HSE run on Na2ScSbS4 in P2/m finished: calculated smallest direct gap = 2.275 eV
AM05 run on Ca4GeSe5 in I4 finished: hole effective mass (harmonic mean over directions) = 0.521 m0